DFT results

formula  case  functional  remark  ¹⁷O QCC (C_Q) [MHz]
low-density amorphous InGaZnO4 (5.53 g/cm³)  O atom (bonded to 1 In, 1 Ga and 2 Zn; to 1 Ga and 2 Zn without the defect; 3.64 Å from the defect) at an O vacancy (charge 0; the missing O was bonded to 2 In and 2 Zn; nearest metals In at 1.6 Å, In at 1.9 Å, Zn at 2.4 Å, Zn at 3.1 Å and Ga at 3.6 Å)  LAK on r2SCAN geometries  such values missed their lab check; a learned potential made the glass; the sign means little, as η is near 1  -3.17